Computed values

Within a mean-field microkinetic model on rev-vdW-DF2 (worse than guessing on published processes), thermal CoSi₂ ALD on Co/Si-terminated CoSi₂(110) using Co(iPr-dad)2/Si₃H₈ cycles (doses: 10 Pa for 2 s then 100 Pa for 10 s, with 5 s purges, iPr-dad: 1,4-diisopropyl-1,4-diazabutadiene) (remark: this model missed its lab check; the model has no sink for the precursor's carbon, so any that stays limits growth; no growth of CoSi2, with solid C favoured; that may be false, as this functional puts deposition too far uphill) is found to have a net areal density of Co atoms added per cycle at 200 °C of 0.00 atoms/nm², a net areal density of Si atoms added per cycle at 200 °C of 0.00 atoms/nm², a net areal density of Co atoms added per cycle at 300 °C of 0.00 atoms/nm², a net areal density of Si atoms added per cycle at 300 °C of 0.00 atoms/nm², a net areal density of Co atoms added per cycle at 400 °C of 0.00 atoms/nm² and a net areal density of Si atoms added per cycle at 400 °C of 0.00 atoms/nm².